Simulation summary

[PBEsol] hexagonal ThRh₂(10-10) (P6₃/mmc, #194), 12.1 Å thick layer: E_surf = 1.75 J m-2